DFT results

| formula | space group | theory | computed smallest direct bandgap minus fundamental bandgap of an isolated layer [eV] | monolayer ionization potential [eV] | vacuum potential step across an isolated monolayer [eV] | computed bandgap difference ΔE_g (isolated layer minus bulk crystal) [eV] | net magnetic moment per unit area of a freestanding monolayer [μB per nm²] |
|---|---|---|---|---|---|---|---|
| Zr3Te4Cl4 | P3m1 | r2SCAN+D4 | 0.00 | 5.41 | 0.17 | 0.08 | 0 |
| AcCl2F | P63/mmc | optB86b-vdW | 0.11 | 8.30 | 0.00 | 0.68 | 0 |
| PdTeSe4 | P-1 | r2SCAN+rVV10 | 0.65 | 5.01 | 0.00 | 0.35 | 0 |
| NbSe2F2 | C2/m | vdW-DF-cx | 0.08 | 5.17 | 0.00 | 0.39 | 0 |
| As2SeS2 | Cmc21 | r2SCAN+rVV10 | 0.09 | 6.00 | 1.08 | 1.06 | 0 |
| AlSbO3 | R-3 | rev-vdW-DF2 | 0.26 | 5.48 | 0.00 | 0.92 | 0 |
| orthorhombic palladium disulfide | - | r2SCAN+rVV10 | 0.44 | 5.75 | 0.00 | 1.35 | 0 |
| beta-anhydrous magnesium chloride | - | vdW-DF3-opt2 | 0.00 | 8.41 | 0.00 | 0.61 | 0 |
| TiZrS6 | Pm | vdW-DF-cx | 0.00 | 5.77 | 0.19 | 0.05 | 0 |
| NbNaOBr4 | C2 | rev-vdW-DF2 | 0.00 | 7.19 | 0.00 | 0.13 | 0 |
| zirconium(IV) silicate (ZrSiO4) | R-3m | r2SCAN+D4 | 0.00 | 7.87 | 0.00 | 0.33 | 0 |
| La2GeBr2 | R-3m | r2SCAN+rVV10 | 0.04 | 4.91 | 0.00 | 0.05 | 0 |
| Hf3N3SeCl | R3m | r2SCAN+rVV10 | 1.11 | 6.05 | 0.00 | 0.00 | 0 |
| HfMoO7Te | P-1 | r2SCAN+D4 | 0.06 | 7.85 | 0.00 | 0.32 | 0 |